Calculated properties

compound & system & functional & r$_{min}$(Ta–Al) measured from the solute [Å] & r$_{min}$(Ta–Cu) measured from the solute [Å] & Voronoi polyhedral volume of the Ta solute atom [Å³] \\
\hline
Ta-for-Cu substitution at the (112)[1$\bar{1}$0] symmetric tilt grain boundary in the θ phase CuAl$_{2}$ & energetically preferred site, 0.83 nm² of boundary area per solute atom & r2SCAN meta-GGA & 2.61 & 2.61 & 15.3 \\